optPBE-vdW predicts that ZnTi3N (P63/mmc) has a D(E) averaged from about 0.4 eV below to about 0.4 eV above EF of 0.520 states/eV per atom.
r2SCAN predicts that NbWO5 (P4/nmm) has a D(E) averaged from about 0.4 eV below to about 0.4 eV above EF of 0.286 states/eV per atom.
r2SCAN gives MoCrB (P4/nbm) a D(E) averaged from about 0.4 eV below to about 0.4 eV above EF of 0.708 states/eV per atom.
r2SCAN predicts that the neutral aluminum vacancy (VAl) (site 2 of 3) in Al3W (Pmm2) (32-atom host supercell) has a D(E) averaged from about 0.4 eV below to about 0.4 eV above EF of 0.335 states/eV per atom.